Computed values

Na2NiCuAs2 in P-6m2 / DFT-PBEsol / density of states within about 0.4 eV of the Fermi level 0.594 states/eV per atom / shear modulus (Hill average) 22.77 GPa / Young's modulus (Hill average) 59.16 GPa / elastic constant C11 139.1 GPa / elastic constant C12 84.96 GPa / elastic constant C13 17.63 GPa